Simulation summary

CaCuAuSn₂ in P1̄, triclinic | SOGGA (remark: doubtful: it includes the strain energy of another functional's geometry) | energy relative to the P2/c ordering: -2.304 meV per atom
In4HgTe3 in Cmmm | PBEsol (remark: doubtful) | energy relative to the P2/c ordering: 7.331 meV per atom
InTaO₄ in Pnc2, orthorhombic | HSE06 | energy relative to the P2/c ordering: 31.73 meV per atom
ScTaO4 in P1 | HSE06 | energy relative to the P2/c ordering: 44.85 meV per atom
ZnWO4 in P1 | r²SCAN | energy relative to the P2/c ordering: 109.8 meV per atom
Pd4In3Sn3 in Pm | r²SCAN+D3(BJ) (remark: doubtful: it includes the strain energy of another functional's geometry) | energy relative to the P2/c ordering: -4.572 meV per atom
Sn3GeTe4 in Pmmm | PET-OMat-S (machine-learned potential) | energy relative to the P2/c ordering: 5.364 meV per atom
InNbO₄ in Cc, monoclinic | BEEF-vdW (remark: doubtful: it includes the strain energy of another functional's geometry) | energy relative to the P2/c ordering: 53.62 meV per atom
CoNiAlSi2 in Cm | HSE12s (remark: doubtful: it includes the strain energy of another functional's geometry) | energy relative to the P2/c ordering: 7.526 meV per atom